According to r2SCAN, Mo<sub>3</sub>C<sub>2</sub>H (P-62m) has a calculated VBM–CBM gap of 0.00 eV.
According to r²SCAN+U, RbTlFeCrVO<sub>9</sub>P (C2/m) has a crystal density of 4.66 g/cm^3 and a formation energy with respect to competing phases of 20 meV atom⁻¹.
At the r²SCAN+U level, ZnSrO<sub>2</sub> (Cmcm) shows a crystal density of 5.19 g/cm^3.
According to r2SCAN, Ca<sub>3</sub>SiSe<sub>5</sub> (P2<sub>1</sub>/m) has an average volume per atom of 28.1 Å3/atom.